First-principles data

With MACE-MPA-0 (machine-learned potential), we obtain for V_Nb× in NbMoB₄ (space group P6/mmm, No. 191) (24-atom supercell, elemental reference states) an E_form of 2.96 eV.
With DFT (r2SCAN), we obtain for Cᵢ× in rutile-type RuO₂ (ruthenium-rich, 24 atoms/cell) (remark: doubtful) an E_form of 2.99 eV.
With DFT-PBE, we obtain for V_Al× (site 1 of 2) in Ni₃Al₄ (space group P1̄, No. 2) (aluminum-rich, 35 atoms/cell) an E_form of 2.35 eV.
Calculations on a neutral Al vacancy in In2AlNP2 (space group P3m1) (24-atom cell, from the pure elements) with DFT-PBE (remark: doubtful: it includes the strain energy of another functional's geometry) yield an E_form of 2.25 eV.
With SevenNet-l3i5 (machine-learned potential), we obtain for V_Ba× in BaEuSi₄ (space group P3̄m1, No. 164) (24-atom supercell, elemental reference states) an E_form of 1.55 eV.
With DFT-PBE, we obtain for a neutral Co vacancy in Cd3CoS4 (space group Amm2) (32-atom cell, from the pure elements) an E_form of 1.46 eV.
With DFT-PBE, we obtain for a neutral Ge vacancy (next to 4 Si) in Ge3Si2C (space group Imm2) (30-atom cell, from the pure elements) (remark: doubtful: it includes the strain energy of another functional's geometry) an E_form of 0.45 eV.
Calculations on V_Mo× in MoGeSi (space group I4mm, No. 107) (27-atom supercell, elemental reference states) with PET-OMAD-S (machine-learned potential) yield an E_form of 3.16 eV.
With DFT (r2SCAN), we obtain for V_Sn× (site 1 of 2) in HfSn₃O₈ (space group C222, No. 21) (36-atom supercell, elemental reference states) an E_form of 13.00 eV.
Calculations on V_Mg× (site 2 of 2) in Mg₂SnSiN₄ (space group I4̄, No. 82) (40-atom supercell, elemental reference states) with MACE-MPA-0 (machine-learned potential) yield an E_form of 4.99 eV.
Calculations on Se_S× in Zn₄TeSe₂S (space group P4̄2m, No. 111) (32-atom supercell, elemental reference states) with PET-OMAD-S (machine-learned potential) yield an E_form of 0.21 eV.
With SevenNet-0 (machine-learned potential), we obtain for a neutral N interstitial in LiC6 (space group P6/mmm) (42-atom cell, Li-rich) an E_form of 5.03 eV.
Calculations on Ge_Sn× in GeSiCSn (space group P3m1, No. 156) (36-atom supercell, elemental reference states) with DFT-PBEsol yield an E_form of 0.27 eV.
Calculations on a neutral Co-on-Si antisite (site 2 of 6) in Co2PtNi3Si6 (space group Pm) (24-atom cell, from the pure elements) with SevenNet-l3i5 (machine-learned potential) yield an E_form of 0.65 eV.
Calculations on V_O× (site 3 of 4) in LuScSi₂O₇ (space group C2, No. 5) (33-atom supercell, elemental reference states) with MACE-MPA-0+D3(BJ) (machine-learned potential) yield an E_form of 5.95 eV.
With DFT-PBEsol, we obtain for V_Sb× (4-fold site) in LaPd₂Sb₂ (space group P4/nmm, No. 129) (30-atom supercell, elemental reference states) an E_form of 1.40 eV.
With DFT (r2SCAN), we obtain for V_O× (site 2 of 2) in MgZnO₂ (space group Pmc2₁, No. 26) (32-atom supercell, elemental reference states) an E_form of 5.14 eV.
Calculations on V_O× (next to 1 Ga and 3 In) in In₂GaAlO₆ (space group P6̄m2, No. 187) (30-atom supercell, elemental reference states) with PBE+D3 (remark: doubtful: it includes the strain energy of another functional's geometry) yield an E_form of 4.26 eV.
Calculations on V_Co× in Mn₂CoCuSb₂ (space group R3m, No. 160) (24-atom supercell, elemental reference states) with DFT-PBE yield an E_form of 0.92 eV.
Calculations on Ta_W× in W₂Ta₃ (space group Fmmm, No. 69) (tantalum-rich, 35 atoms/cell) with DFT (r2SCAN) yield an E_form of -0.10 eV.
With DFT-PBE, we obtain for a neutral Re vacancy (site 1 of 2) in ZrRe2 (space group P63/mmc) (36-atom cell, Zr-rich) an E_form of 2.18 eV.
Calculations on V_As× (site 3 of 6) in GaAl₂As₃ (space group Cm, No. 8) (36-atom supercell, elemental reference states) with PET-OMat-S (machine-learned potential) yield an E_form of 3.37 eV.
Calculations on P_As× in InGaPAs (space group C222, No. 21) (-2.4% biaxial epitaxial strain on (110) (ordered-phase indexing), 32-atom simulation cell, elemental phases as reference) with DFT-PBE yield an E_form of -0.14 eV.
With AM05, we obtain for In_Y× in L12 YIn₃ (indium-rich, 32 atoms/cell) (remark: doubtful: it includes the strain energy of another functional's geometry) an E_form of 0.86 eV.
Calculations on Bᵢ× in TiSi (space group Cmmm, No. 65) (silicon-rich, 32 atoms/cell) with DFT-PBEsol yield an E_form of 0.63 eV.
Calculations on Nᵢ× in AlN (space group F4̄3m, No. 216) (aluminum-rich, 32 atoms/cell) with PET-OMat-S (machine-learned potential) (remark: doubtful) yield an E_form of 7.56 eV.
With DFT-PBE, we obtain for a neutral N vacancy (site 2 of 8) in Si5GeN8 (space group Pm) (28-atom cell, from the pure elements) (remark: doubtful: it includes the strain energy of another functional's geometry) an E_form of 4.86 eV.
Calculations on a neutral W vacancy in Ti2WSi6 (space group C222) (36-atom cell, from the pure elements) with r2SCAN+rVV10 (remark: doubtful: it includes the strain energy of another functional's geometry) yield an E_form of 3.74 eV.
With DFT-PBE, we obtain for V_Al× (14-fold site) in LuCu₄Al₈ (space group Immm, No. 71) (26-atom supercell, elemental reference states) an E_form of 0.77 eV.
With PET-OMat-S+D3(BJ) (machine-learned potential), we obtain for Moᵢ× in Mo₄SSe₇ (space group Pm, No. 6) (24-atom supercell, elemental reference states) an E_form of 1.81 eV.
Calculations on V_Ge× in beta-Ge₃N₄ (germanium-rich, 28 atoms/cell) with DFT (r2SCAN) (remark: doubtful: it includes the strain energy of another functional's geometry) yield an E_form of 9.28 eV.
Calculations on V_N× (next to 2 Al and 4 Sc) in ScAlN₂ (space group Cmmm, No. 65) (+1.6% biaxial strain in the (110) plane (cubic {100}), 32-atom supercell, referenced to the pure elements) with PET-OMat-S (machine-learned potential) yield an E_form of 3.51 eV.